a-InGaZnO4 (low density, 4.75 g/cc), O atom (bonded to 1 Ga and 2 Zn at 1.76 to 1.97 Å), defect-free, melt-quenched sample 5 | HSE06 on r2SCAN geometries (remark: such values missed their lab check; a learned potential made the glass; the sign means little, as η is near 1) | C_Q (e²qQ/h) of ¹⁷O: 4.84 MHz